How well do first-principles methods describe Hg4GeS6 (Cc)?

Density
- calculated, r2SCAN+rVV10: 6.82 g/cm³
- calculated, DFT-PBE: 6.359 g/cm³
- calculated, DFT-r2SCAN: 6.64 g/cm³
- calculated, DFT-HSE06: 6.57 g/cm³
- measured: 6.88 g/cm³ (low-temperature monoclinic)
- measured: 6.9 g/cm³ (low-temperature monoclinic)